Calculated properties

- amorphous InGaZnO4 with a low mass density of 5.24 g cm⁻³, Zn atom (bonded to 4 O; 3.59 Å from the defect) at an O vacancy (charge 0; the missing O was bonded to 2 In and 1 Zn; nearest metals In at 1.6 Å, In at 1.7 Å, Zn at 2.2 Å, Ga at 3.2 Å and Zn at 3.3 Å): HSE06 on r2SCAN geometries (remark: such values missed their lab check; a learned potential made the glass) quadrupole coupling C_Q of ⁶⁷Zn 24.8 MHz
- amorphous Al2O3 with 2.7 oxygen atoms per nm² of its clean surface exchanged for chlorine at 2 Cl per O, reaction O(surface) + Cl2(g) → 2 Cl(surface) + 1/2 O2(g), 1.11 nm² supercell: rev-vdW-DF2//r2SCAN+rVV10 (remark: not checked against measurements; a rebuilt layer, which a real surface needn't reach; one patch of a glass that a learned potential made) mean reaction energy (from zero up to this coverage) -0.70 eV
- α-quartz silicon(IV) oxide, H interstitial complexed with C on the Si site, charge 0, spin 1/2, about C1 symmetry, nucleus: C with 3 O at 1.33 to 1.38 Å, part of the defect and with the most spin: PBEsol on HSE06 geometries (remark: this charge is never the stable one) isotropic ¹³C hyperfine coupling a 427 MHz, axial ¹³C hyperfine coupling b (A∥ = a + 2b) 64.7 MHz, net spin on the atom (in its Voronoi cell) 0.629 electrons
- Sc4BCl6 in Pbam, r2SCAN structure, axes c < a < b: LAK + Boltzmann transport with a constant mean free path (remark: not checked against measurements) transverse orbital magnetoresistance Δρ/ρ (averaged over three axes, with field times mean free path at 100 T nm) 0.28 %, transverse orbital magnetoresistance Δρ/ρ (averaged over three axes, with field times mean free path at 1000 T nm) 19 %, longitudinal orbital magnetoresistance Δρ/ρ (averaged over three axes, with field times mean free path at 100 T nm) 0.12 %, longitudinal orbital magnetoresistance Δρ/ρ (averaged over three axes, with field times mean free path at 1000 T nm) 4.0 %
- conversion of one adsorbed SiH2SiH2 to 2 adsorbed SiH2 species on Ru/Si-terminated, (110)-oriented RuSi with the CsCl crystal structure: r2SCAN+rVV10//rev-vdW-DF2 (remark: the same calculation in rev-vdW-DF2 missed its lab check; a bond is so stretched that an adsorbate may be little more than its pieces) activation barrier from the adsorbed reactant 0.60 eV
- CH2C(O)N on Cu(111): rev-vdW-DF2 shortest bond from adsorbate C to surface Cu 2.06 Å, shortest bond from adsorbate N to surface Cu 1.90 Å, shortest bond from adsorbate O to surface Cu 2.00 Å, C-H bond length within the adsorbate 1.09 Å, C-C bond length within the adsorbate 1.46 Å, C-N bond length within the adsorbate 1.37 Å
- gaseous FeBr(CO)2⁻, triplet, anion of: bromodicarbonyliron: ωB97X-D3(BJ) Hirshfeld charge on the Fe atom -0.02 e, Hirshfeld charge on the Br atom -0.45 e, Hirshfeld charge on each carbonyl ligand -0.27 e, Hirshfeld spin population on the Fe atom 2.40, Hirshfeld spin population on the Br atom 0.08, Hirshfeld spin population on each carbonyl ligand -0.24
- cyclic C(CH2CH3)CH2CH2CHCHCH adsorbed on the Mo(111) surface: rev-vdW-DF2 (remark: this method missed its lab check on binding energies) harmonic free energy of adsorption at 10 Pa (200 °C) -1.21 eV, harmonic free energy of adsorption at 10 Pa (300 °C) -0.91 eV, harmonic free energy of adsorption at 10 Pa (400 °C) -0.61 eV